Computed values

When YIr$_2$P [I4$_1$/amd] is calculated with DFT (r2SCAN), the Y 4d contribution to N(E$_F$) in states per eV per Y atom is 0.52, the Ir 5d contribution to N(E$_F$) in states per eV per Ir atom is 0.37 and the P 3p contribution to N(E$_F$) in states per eV per P atom is 0.21. When Sc$_6$Pd$_5$Sn [Cmmm] is calculated with DFT (r2SCAN), the per-atom electron population of the occupied Sc(3d) states is 1.8, the band center ε_3d − E$_F$ of occupied Sc states is -2.30 eV, the per-atom electron population of the occupied Pd(4d) states is 9.3, the band center ε_4d − E$_F$ of occupied Pd states is -3.56 eV, the per-atom electron population of the occupied Sn(5s) states is 1.4 and the band center ε_5s − E$_F$ of occupied Sn states is -8.01 eV. We ran DFT (r2SCAN) on TiZn$_2$Ge [P4/mmm] and found that its E$_f$ is -0.3 eV/atom. We ran r2SCAN shifted to the HSE06 gap on BaHfGeO$_5$ [C2/c] and found that its photon energy hν at the 1 per micron onset of direct absorption is 5.65 eV, its theoretical excess of the optical onset over the energy gap is 0.29 eV, its photon energy hν at the 10 per micron onset of direct absorption is 6.63 eV, its optical absorption coefficient for vertical transitions at a wavelength of 589 nm is 0.00 per μm and its theoretical maximum power conversion efficiency of a 0.5 μm thick solar cell from direct absorption is 0.0 %. We ran DFT (r2SCAN) on Mg$_6$Cu$_2$Al [Immm] and found that its imaginary dielectric function ε$_2$ (interband only) at 0.5 eV is 149, its imaginary dielectric function ε$_2$ (interband only) at 0.75 eV is 128, its imaginary dielectric function ε$_2$ (interband only) at 1 eV is 81, its imaginary dielectric function ε$_2$ (interband only) at 1.25 eV is 51, its imaginary dielectric function ε$_2$ (interband only) at 1.5 eV is 36 and its imaginary dielectric function ε$_2$ (interband only) at 2 eV is 16. When Y$_3$FeZn [C2/m] is calculated with DFT (r2SCAN), the volume dependence of the magnetic moment, ∂ln m/∂ln V is 0.45 and the K is 51.1 GPa. We ran DFT (r2SCAN) on Zr$_2$Ir$_5$Ga [Pbam] and found that its L* value is 78, its colour parameter a* is -1, its b* coordinate in CIELAB colour space is -2 and its CIELAB chroma is 2. When ordered Ba$_{0.8}$Sr$_{0.2}$Te [I4/mmm] is calculated with r2SCAN+rVV10, the electric field gradient (EFG) V$_{zz}$ at strontium nuclei is -1.78 ×10²¹ V/m², the quadrupole asymmetry parameter for strontium is 0.00, the Sr quadrupolar coupling constant C$_Q$ (absolute value) is 13.1 MHz and the Sr NQR frequency ν$_{NQR}$ (highest line) is 2.19 MHz. We ran DFT (r2SCAN) on Ni$_2$Ge$_3$S$_3$ [R-3] and found that its NN Ni–S separation is 2.31 Å and its NN Ni–Ge separation is 2.37 Å. When MnScN$_2$ [C2/m] is calculated with DFT (r2SCAN), the maximum sphere-projected spin moment is 3.19 Bohr magnetons. We ran r2SCAN+U on SrNi$_2$Fe(PO$_4$)$_3$ [Imma] and found that its per-atom electron population of the occupied Ni(3d) states is 8.2, its centre of gravity of the occupied Ni 3d states with respect to the top of the valence band is -2.40 eV, its per-atom electron population of the occupied Fe(3d) states is 5.6, its centre of gravity of the occupied Fe 3d states with respect to the top of the valence band is -6.01 eV, its per-atom electron population of the occupied P(3p) states is 1.0 and its centre of gravity of the occupied P 3p states with respect to the top of the valence band is -5.43 eV. We ran DFT (r2SCAN) on La4Ir2Zn [Cm] and found that its average La Bader charge is 1.22 e, its average Ir Bader charge is -1.91 e and its average Zn Bader charge is -1.05 e.